First-principles data

Al1 La2 O6 Ru1 (R-3, no. 148); DFT-PBEsol; formation enthalpy -2.8 eV atom⁻¹
As1 Br2 Pb4 Sb1 (P2/m, no. 10); r2SCAN+rVV10+SOC; formation enthalpy -0.5 eV atom⁻¹
Cu2 Hg1 S1 Se3 Ti1 (Cm, no. 8), [001]–[010] shear strain: +1.5%; DFT-r2SCAN (remark: without LO-TO splitting); ω_max(Γ) 391 cm^-1
Hg2Te2Se3S (Cm), +0.75% biaxial strain in the (001) plane; rVV10 (remark: without LO-TO splitting); ω_max(Γ) 270 cm^-1